Computed values

- AlZr (Cmcm), O at a vacancy of Al near Al on Zr's site: r²SCAN (remark: not checked against measurements; may not be converged with the cell's size; may depend on the cell's size) formation energy relative to that of interstitial O next to a vacancy of Zr -0.66 eV